Computed values

formula, space group, case, functional, remark, formation energy with the Fermi level at midgap [eV], favoured charge state with the Fermi energy at the middle of the band gap [e], charge-state 0 formation energy (EF at the VB maximum) [eV], charge-state -1 formation energy (EF at the VB maximum) [eV], charge-state -2 formation energy (EF at the VB maximum) [eV]
Ge4SeS3, P-1, "substitutional ruthenium on the germanium site, ordered alloy phase, 2i site with 3 S in the first coordination shell, ⟨d⟩ = 2.44 Å, atoms exchanged with pure-element reservoirs", DFT-HSE06, a hybrid suits this metal reservoir poorly; not checked against measurements, 0.06, 0.00, 0.06, 1.22, 2.53